Hf5B6 (Cmmm, orthorhombic) | r2SCAN | density of states at the Fermi level 0.31 per eV per atom